DFT results

compound, system, theory, remark, "mean adsorption energy per O atom (O taken from gaseous H2O minus H2, negative if exothermic) [eV]"
layer of atomic O on the Al-terminated Al3Ti(110) surface, O at a coverage of 10.0 × 10¹⁸ atoms m⁻², rev-vdW-DF2, "this method missed its lab check on pure metals; the layer reconstructs the surface, and other reconstructions may be lower; metastable, as a structure with one of the layer's atoms under the surface lies lower", -1.87
layer of atomic O on the Rh(111) surface, O at a coverage of 5.3 × 10¹⁸ atoms m⁻², r2SCAN+rVV10 on rescaled rev-vdW-DF2 geometries, the same calculation in rev-vdW-DF2 missed its lab check on pure metals; the slab may have a lower magnetic state, 0.30
layer of atomic O on the Si-terminated tetragonal MoSi2(112) surface, O at a coverage of 4.8 × 10¹⁸ atoms m⁻², rev-vdW-DF2, this method missed its lab check on pure metals, -1.07
a layer of atomic O on the Ru/Si-terminated CsCl-type RuSi(110) surface, 5.5 O atoms/nm², RPBE on rescaled rev-vdW-DF2 geometries, "the same calculation in rev-vdW-DF2 missed its lab check on pure metals; the layer reconstructs the surface, and other reconstructions may be lower", 0.08
layer of atomic O on the Si-terminated tetragonal WSi2(112) surface, O at a coverage of 4.8 × 10¹⁸ atoms m⁻², BEEF-vdW on rescaled rev-vdW-DF2 geometries, the same calculation in rev-vdW-DF2 missed its lab check on pure metals, -1.06
layer of atomic O on the Al/Ir-terminated IrAl(110) surface, O at a coverage of 9.8 × 10¹⁸ atoms m⁻², rev-vdW-DF2, this method missed its lab check on pure metals, -0.47
a layer of atomic O on the Cu(111) surface, 15.8 O atoms/nm², r2SCAN+rVV10 on rescaled rev-vdW-DF2 geometries, "the same calculation in rev-vdW-DF2 missed its lab check on pure metals; magnetic, but relaxed without spin; metastable, as a structure with a displaced host atom lies over 1 eV lower", 2.29
a layer of atomic O on the Si-terminated Mo3Si(110) surface, 4.4 O atoms/nm², BEEF-vdW on rescaled rev-vdW-DF2 geometries, the same calculation in rev-vdW-DF2 missed its lab check on pure metals, -0.70
layer of atomic O on the Al/Ni-terminated NiAl(110) surface, O at a coverage of 5.7 × 10¹⁸ atoms m⁻², r2SCAN+rVV10 on rescaled rev-vdW-DF2 geometries, "the same calculation in rev-vdW-DF2 missed its lab check on pure metals; metastable, as a structure with another adatom moved lies lower", -1.13